| formula | space group | method | imaginary part of the dielectric constant due to interband transitions at 0.5 eV | imaginary part of the dielectric constant due to interband transitions at 0.75 eV | imaginary part of the dielectric constant due to interband transitions at 1 eV | imaginary part of the dielectric constant due to interband transitions at 1.25 eV | imaginary part of the dielectric constant due to interband transitions at 1.5 eV | imaginary part of the dielectric constant due to interband transitions at 2 eV |
|---|---|---|---|---|---|---|---|---|
| MgIrAl5 | P4/mmm | r2SCAN meta-GGA | 29 | 48 | 35 | 39 | 47 | 37 |